First-principles data

C₂₁H₂₈N₂O₆ [P1, no. 1]
functional: r2SCAN+rVV10 shifted to the HSE06 gap
direct absorption edge (α = 1 μm⁻¹): 3.51 eV
calculated absorption onset relative to the band gap: 0.08 eV
direct absorption edge (α = 10 μm⁻¹): 3.51 eV
direct-transition absorption coefficient α(589 nm): 0.00 per μm
ideal solar cell efficiency for a 0.5 μm thick absorber with direct absorption only: 1.2 %